Calculated properties

We ran DFT-PBE on the FeB-type manganese monoboride (001) surface (Pnma, No. 62) (8.2 Å thick film) and found that its work function is 4.81 eV.
We ran DFT-r2SCAN on Ni substituting for Ag in Ag (Fm-3m) (1 in 27) (remark: doubtful) and found that its substitution energy is 0.76 eV.
When monoclinic YTaSe6 (Pm, No. 6) is calculated with r2SCAN+D3(BJ), the energy of formation is -1.00 eV per atom.
When a substitutional vanadium impurity at the Ti site in tetragonal YTiSi (P4/nmm, No. 129) (doped with 25% vanadium) is calculated with DFT-PBEsol, the lattice constant a is 3.959 Å, the lattice constant c is 7.491 Å, the mean distance from the doped site to its 8 nearest neighbours is 2.710 Å and the change in volume per atom is -1.900 %.
We ran DFT-PBEsol on the trigonal Pb3S2Se (11-20) surface (P-3m1, No. 164) (4.2 Å thick film) and found that its surface energy is 0.26 J/m².
When the orthorhombic platinum monogermanide (001) surface (12.3 Å thick film) is calculated with DFT (LDA), the work function is 4.85 eV.
We ran DFT-r2SCAN on the tetragonal SnSi2CGe2 (100) surface (I-4m2, No. 119) (7.3 Å thick film) and found that its work function is 4.96 eV.
When tetragonal CrWMo2O12 (P4, No. 75) is calculated with DFT-PBEsol (remark: doubtful: the cell and its end members may not have kept one structure), the energy of mixing from WMoO6 and CrMoO6 in the P4cc structure is 23.44 meV/atom.
When a two-dimensional structure of trigonal TiSSe (P3m1, No. 156) (2-layer stack) is calculated with PBE+D3(BJ), the cleavage energy is 0.56 J/m².
When a substitutional Ge impurity at the Al site (next to 10 Al and 2 Mo) in monoclinic MoAl5 (C2/c, No. 15) (1/30 substitution) is calculated with DFT-PBE, the substitution energy is 0.74 eV.
We ran DFT-PBEsol on orthorhombic HfSnS4 (Imma, No. 74) (remark: doubtful: it includes the strain energy of another functional's geometry) and found that its energy of formation is -0.96 eV per atom.
When monoclinic Sn3CdZnSe5 (Cm, No. 8) is calculated with AM05, the theoretical band gap is 0.16 eV.